DFT results

## InAl$_{3}$Mg$_{2}$S$_{8}$ (R$\bar{3}$m)
RPBE results
calculated band-gap energy: 1.85 eV